Simulation summary

[PBEsol] 4H-SiC in P63mc, Ge migration by the vacancy mechanism, path: the lowest for long-range travel within one plane, on Si's site, paired with a vacancy of Si, charge -2 (remark: a rival form or path lies close; the pair may not be bound; the supercell may bias an open shell's anisotropy; not checked against measurements): rate of change of the diffusion barrier with equibiaxial tensile strain in the (001) plane = 62 meV/%, lowest (signed) strain coefficient of the migration energy among orientations, under uniaxial tension along [100] = -60 meV/%, maximum strain derivative of the migration barrier over orientations, uniaxial stress along [100] (tensile strain positive) = 172 meV/%
[PBEsol] o-hafnium(IV) oxide in Pca2_1, chromium interstitial migration, path: the lowest for long-range travel along one line, charge +3 (remark: the supercell may bias an open shell's anisotropy; not checked against measurements): rate of change of the diffusion barrier with equibiaxial tensile strain in the (001) plane = 83 meV/%, change in migration barrier per unit tensile strain, uniaxial stress along [100] = 60 meV/%
[r2SCAN] ordered Hf0.5Zr0.5O2 in Pc, cobalt interstitial migration, an ordered alloy, path: the lowest for long-range travel along one line, charge +3 (remark: a change of spin could lower the barrier; a rival form or path lies close; the supercell may bias an open shell's anisotropy; not checked against measurements): rate of change of the diffusion barrier with equibiaxial tensile strain in the (001) plane = -20 meV/%, change in migration barrier per unit tensile strain, uniaxial stress along [100] = -4 meV/%
[HSE06] alpha-aluminum(III) oxide in R-3c, ruthenium interstitial migration, path: the lowest for long-range travel within one plane, charge +1 (remark: a rival form or path lies close; the supercell may bias an open shell's anisotropy; not checked against measurements): rate of change of the diffusion barrier with equibiaxial tensile strain in the (001) plane = 7 meV/%, lowest (signed) strain coefficient of the migration energy among orientations, under uniaxial tension along [100] = -55 meV/%, maximum strain derivative of the migration barrier over orientations, uniaxial stress along [100] (tensile strain positive) = 42 meV/%